First-principles data

Formula	Symmetry	Case	Functional	Remark	Result	experiment
Ti₅CuNi₂ intermetallic	P4₂/mmc	-	MACE-MPA-0 (machine-learned potential)	-	v_t (polycrystal) 2.481 km/s; Debye temperature from elastic constants 341.9 K	-
Cs₂Zn₂SbP	P6̄m2	in the unit cell of Cs₂Zn₂AsP	r2SCAN meta-GGA	-	589 nm reflectivity 29.50 %; optical constant n at 589 nm 3.133; Im(ñ) at 589 nm 0.832; optical constant n at 193 nm 1.544; Im(ñ) at 193 nm 1.810	-
lithium thallium telluride (LiTlTe₂)	I4̄2d	-	PET-MAD-S 1.6 (machine-learned potential)	-	heat of formation -0.57 eV per atom	-
Hf5Mn4Co	P4/mmm	on the lattice of Ti5Mn4Co	PBEsol+DMFT	-	maximum dynamically screened moment of a d shell in the paramagnetic state 0.315 Bohr magnetons; largest instantaneous d-electron local moment 1.809 Bohr magnetons; mass enhancement factor 1.305	-
yttrium ruthenium aluminum phosphide (YRu₃AlP)	P6̄m2	-	PBEsol+DMFT	-	maximum dynamically screened moment of a d shell in the paramagnetic state 0.188 Bohr magnetons; largest instantaneous d-electron local moment 1.466 Bohr magnetons; mass enhancement factor 1.241	-
A15 V₃Al	-	-	r2SCAN meta-GGA	-	electronic density of states near the Fermi level (within about 0.2 eV) 1.822 states/eV per atom	-
K2AlH5	P4/mmm	-	HSE06 hybrid DFT	-	a 5.849 angstrom; c-axis lattice parameter 3.629 angstrom; theoretical density 1.474 g/cm3; average nearest-neighbor distance ⟨d_NN⟩ 2.003 angstrom	-
TaNb₂Mo₁₃ intermetallic	P4/mmm	-	PET-MAD-S 1.6 (machine-learned potential)	-	heat of formation -0.06 eV per atom	-
ReCo₃ intermetallic	P6₃/mmc	in the unit cell of ReIr₃	DFT-LDA	-	near-E_F spin polarization -14.73 %; maximum atom-resolved spin moment 0.655 Bohr magnetons	-
Nb₂W₃Mo₄ intermetallic	P3̄m1	-	DFT (PBEsol)	-	heat of formation -0.10 eV per atom	-
InGa3Tl4Se8	P3m1	-0.5% biaxial strain in the (0001) plane	r2SCAN+D3(BJ)	-	volume per atom 27.9 Å3/atom	-
Zr₄CoRh₅Sn₄ intermetallic	Pm	-	DFT (PBEsol)	-	theoretical density 9.326 g/cm3; average nearest-neighbor distance ⟨d_NN⟩ 2.684 angstrom; a 7.725 angstrom; lattice parameter b 4.468 angstrom; c-axis lattice parameter 7.736 angstrom; conventional-cell β 109.5 °	-
Fe	Fm3̄m	ε = +1.5% along [111], all other strain components zero	WC	doubtful: differences from other cells or methods may come from unequal k-meshes, smearings or other settings	maximum atom-resolved spin moment 0.444 Bohr magnetons	unstrained Fe (γ (fcc)): ordered moment 0.7 μB (for Fe, precipitates in fcc copper, 1.5-4.6 K, neutron diffraction)
Cd₄Mg₆TeS₃Se₆	Pm	-	MACE-MPA-0 (machine-learned potential)	-	bulk modulus B 45 GPa	-
NbIrGa5	P4/mmm	-	mBEEF	-	volume per atom 16.0 Å3/atom	-
MnNiGa₂ intermetallic	P4/mmm	-	MS2	-	volume per atom 12.5 Å3/atom	-